Simulation summary

DD-r²SCAN predicts that interstitial Ag in corundum (aluminum(III) oxide) (in its lowest form at each charge) (remark: the supercell may bias an open shell's anisotropy; not checked against measurements) has a sensitivity of the defect formation energy to biaxial tensile strain in the (001) plane, charge state +2, electron chemical potential at the VBM of -182 meV/%, a rate of change of the formation energy with uniaxial-stress tensile strain along [100], q = +2, Fermi energy at the valence band edge, lowest value over orientations of -93 meV/% and a formation energy change per unit tensile strain under [100] uniaxial stress, highest value over orientations, q = +2, E_F at the valence band maximum of -50 meV/%.
r²SCAN+rVV10 gives Br/CoSi₂(111) (Si-Co-Si trilayer termination) at 3.6 Br nm⁻², from the clean surface (1.10 nm² cell) (remark: from a provisional projection) a ⟨ICOHP⟩ of intact Co–Si back bonds, before modification, surface Co sites taking up 1 added Br of -2.06 eV and a mean ICOHP of the intact Co–Si back bonds after modification, for surface Co bonded to 1 added Br of -1.86 eV.